Simulation summary

| crystal | case | theory | remark | ECN_av(Ca) | mean Ca–ligand bond length [Å] | average net Bader charge per Ca atom [e] | shortest Ca–V_O distance [Å] | average change in bond vectors far from the dopants [Å] |
|---|---|---|---|---|---|---|---|---|
| free-standing (100) slab of polar orthorhombic (Pca21) HfO<sub>2</sub> with 6 cation layers | c as the polar axis, adsorbate-free 1×2 supercell of area 51 Å² containing 1 Ca_Hf and 1 V_O, dopants in the second cation layer from the surface | r2SCAN+rVV10 | not checked against measurements; includes a move of the O vacancy to the surface | 6.4 | 2.334 | 1.58 | 3.77 | 0.03 |